r2SCAN ΔSCF on r2SCAN+rVV10 geometries run on clean GaN(101̄0), surface Ga atom (bonded to 3 N, and to C of the adsorbate; 0.1 Å below the adsorbate-free surface's top heavy atom) beside intact adsorbed acetylacetone (enol), θ = 1.01 nm⁻² (remark: its lab check passed, but had no case like this; its calibration, in a metal, may not carry over; at best metastable, as a reacted form is lower) finished: Ga 2p3/2 binding energy (referenced to the vacuum level of the adsorbate-free surface, calibrated to one measured line) = 1122.03 eV
LAK on r2SCAN geometries run on a-In-Zn-O (cation ratio In:Zn = 2:1), Zn atom (bonded to 4 O; 3.87 Å from the defect) at an O vacancy holding two H (charge 0; as two H on metals; the missing O was bonded to 4 In; nearest metals In at 2.1 Å, In at 2.3 Å, In at 2.4 Å, In at 2.8 Å and Zn at 3.7 Å) (remark: such values missed their lab check; a learned potential made the glass) finished: ⁶⁷Zn quadrupole coupling constant (C_Q) = 15.8 MHz
RPBE//r2SCAN+rVV10 run on β-ZrF₄(100) with one additional formula unit of ZrF₄, reaction Zr(OCH3)2* + F* + Si(CH3)3(OCH3)(g) → Zr(OCH3)3* + SiF(CH3)3(g) at the added Zr atom (originally bonded to 6 F), 1.54 nm² supercell (remark: not checked against measurements) finished: ΔE of ligand uptake = -0.50 eV
r2SCAN on r2SCAN+rVV10 geometries run on aminated m-HfO₂(001) with 3.8 bridging NH₂/nm² and 3.8 bridging OH/nm², O atom (in CO2; bonded to C, and to Hf of the surface) of reacted CO2 (turned into CH2NO2 (with NH2 from the slab, on Hf)), θ = 0.95 nm⁻² (remark: the surface is metastable, as it has a lower form; other products may be lower) finished: Bader atomic charge q(O) in the electronic ground state = -1.24 e, q_Bader(O) with the core hole (hole charge included) = -0.70 e, number of electrons gained by the adsorbate on core-hole formation from Bader analysis, which overestimates the charge transfer = 0.41